Simulation summary

polar orthorhombic (Pca21) Hf0.75Zr0.25O2 with uncompensated vacancies on 3.12% of the O sites, stress-free, one quasi-random Hf24Zr8O62 cell, uniform polarization reversal with oxygen crossing the cation planes, through Pbcm | r2SCAN meta-GGA (remark: not checked against measurements) | polarisation switching barrier: 156.2 meV per formula unit | end-point energy difference of the switching path (final minus initial) at fixed dopant arrangement: 2.2 meV per formula unit | spontaneous polarization Ps (half the switched charge along c): 67.9 μC/cm2